{"formula": "KOsF6", "sg": "R-3", "xc": "GGA-PBEsol", "ΔEf [eV per atom]": -2.16}
{"formula": "Mg2LaZn2", "sg": "I4/mmm", "xc": "HISS+SOC", "electronic density of states near the Fermi level (within about 0.2 eV) [states/eV per atom]": 0.594}